PET-OMat-S+D3(BJ) (machine-learned potential) run on Y₂H₂ClI₃ (space group P3m1, No. 156), Se_Cl defect, 1/4 substitution finished: substitution energy = 1.97 eV
SOGGA run on Cu₂SnTe₃ (space group Cm, No. 8), Se_Sn defect, 1/5 substitution (remark: doubtful: it includes the strain energy of another functional's geometry) finished: substitution energy = 1.19 eV
r²SCAN+D3(BJ) run on ordered Hf₄.₅Ti₀.₅In (space group P4/mmm, No. 123), Zr_Hf defect (site 2 of 4), 1/18 substitution finished: substitution energy = -0.13 eV
vdW-DF2 run on InNbO4 (space group P2/c), Si substituting for In, 1 in 4 (remark: doubtful: it includes the strain energy of another functional's geometry) finished: substitution energy = 0.29 eV
PBEsol run on C40 chromium disilicide, Fe_Si defect, 1/18 substitution (remark: doubtful) finished: substitution energy = 1.29 eV
PBEsol run on NbRhCoGa (space group F4̄3m, No. 216), Zn_Ga defect, 1/8 substitution finished: substitution energy = 0.35 eV
r2SCAN run on β-lead monoxide (space group Pbcm, No. 57), Ta_Pb defect, 1/16 substitution (remark: doubtful: it includes the strain energy of another functional's geometry) finished: substitution energy = -0.36 eV
r2SCAN run on B-type yttrium(III) oxide, Sc_Y defect (site 1 of 3), 1/18 substitution finished: substitution energy = 0.54 eV
SevenNet-0 (machine-learned potential) run on BaPtZn (space group P6₃/mmc, No. 194), In_Zn defect, 1/12 substitution finished: substitution energy = -0.03 eV
r²SCAN+rVV10+SOC run on AgHg₂BSe₄ (space group I4̄, No. 82), Bi_Hg defect (site 1 of 2), 1/8 substitution (remark: doubtful) finished: substitution energy = 1.18 eV
LDA run on germanium(IV) selenide (GeSe₂) (space group Fdd2, No. 43), Rh_Ge defect (site 2 of 2), 1/12 substitution (remark: doubtful: it includes the strain energy of another functional's geometry) finished: substitution energy = 0.82 eV
r2SCAN run on LaBiO₂Te (space group I4mm, No. 107), Ge_Bi defect, 1/5 substitution finished: substitution energy = 0.97 eV
GAM run on Mg4Y5Ag (space group P4/mmm), Hf substituting for Y (site 3 of 3), 1 in 20 (remark: doubtful: it includes the strain energy of another functional's geometry) finished: substitution energy = 1.20 eV
PET-OMat-S (machine-learned potential) run on CrAg₃S₄ (space group I4̄2m, No. 121), Sb_S defect, 1/16 substitution finished: substitution energy = 1.43 eV
AM05 run on NaCl-type scandium monosulphide, Hf_Sc defect, 1/16 substitution (remark: doubtful: it includes the strain energy of another functional's geometry) finished: substitution energy = 1.33 eV
r2SCAN run on Ti₂Te (space group I4/mmm, No. 139), Zr_Ti defect, 1/18 substitution finished: substitution energy = 0.10 eV
PBEsol run on rhombohedral indium sesquioxide, Cu_In defect, 1/12 substitution finished: substitution energy = 3.83 eV
PBEsol run on Heusler MnCo₂Ge, Li_Ge defect, 1/8 substitution finished: substitution energy = 1.50 eV
r2SCAN run on 1T-titanium(IV) sulfide, Br_S defect, 1/18 substitution (remark: doubtful: it includes the strain energy of another functional's geometry) finished: substitution energy = -0.37 eV
HSE06 run on HfNb₃O₆ (space group R3̄, No. 148), La_Hf defect, 1/4 substitution finished: substitution energy = 1.88 eV
HSE06 run on Cd₂GeAs₄ (space group Pnma, No. 62), Li_As defect (4-fold site), 1/16 substitution (remark: doubtful: it includes the strain energy of another functional's geometry) finished: substitution energy = 0.71 eV
HSE06 run on Ca₄InSb (space group P4/mmm, No. 123), Sn_Sb defect, 1/4 substitution finished: substitution energy = 1.20 eV
r2SCAN run on HgWO4 (space group C2/c), N substituting for O (4-fold site), 1 in 16 finished: substitution energy = 4.25 eV
LDA run on Sn₃PtS₇Se (space group Cm, No. 8), Sb_S defect (site 4 of 5), 1/14 substitution (remark: doubtful: it includes the strain energy of another functional's geometry) finished: substitution energy = 1.56 eV
PET-OMat-S (machine-learned potential) run on alpha-quartz silicon dioxide, Er_Si defect, 1/9 substitution finished: substitution energy = 1.29 eV
PET-OMat-S (machine-learned potential) run on dipalladium silicide (Pd₂Si) (space group P31m, No. 157), Cu_Pd defect (4-fold site), 1/18 substitution finished: substitution energy = 0.93 eV
HSE06 run on In2AlAs2Sb (space group I-4m2), S substituting for As, 1 in 10 (remark: doubtful: it includes the strain energy of another functional's geometry) finished: substitution energy = 0.57 eV
r²SCAN+D3(BJ)-ATM run on Zr₆NO (space group R32, No. 155), C_O defect, 1/4 substitution (remark: doubtful: a label or description may not fit the structure that was computed) finished: substitution energy = 4.21 eV
r2SCAN run on Pb5Sn2Se2Te5 (space group Cm), Ga substituting for Sn (next to 3 Se and 3 Te), 1 in 6 finished: substitution energy = 0.62 eV
LDA run on NiAs-type PtSn (space group P63/mmc), As substituting for Sn, 1 in 24 (remark: doubtful: it includes the strain energy of another functional's geometry) finished: substitution energy = 0.93 eV
r2SCAN run on RhPd₃As₈ (space group R3̄, No. 148), Au_Pd defect, 1/6 substitution finished: substitution energy = 0.67 eV
r²SCAN+rVV10 run on IrNi₃Si₂ (space group Pmc2₁, No. 26), Fe_Ni defect (next to 8 Ni and 5 Si), 1/12 substitution (remark: doubtful: it includes the strain energy of another functional's geometry) finished: substitution energy = 0.53 eV